Calculated properties

## hexagonal beryllium dinitride (BeN$_2$) [P6$_3$/m]
HSE06 results
calculated lowest direct bandgap: 1.80 eV

## orthorhombic SrCrU$_2$N$_5$ [Immm]
r²SCAN results
formation energy: -1.40 eV per atom

## tetragonal CsMgP [P4/nmm]
HSE06 results
calculated lowest direct bandgap: 2.01 eV

## EuInBS4 [P-42c]
r²SCAN+rVV10 results
calculated lowest direct bandgap: 0.47 eV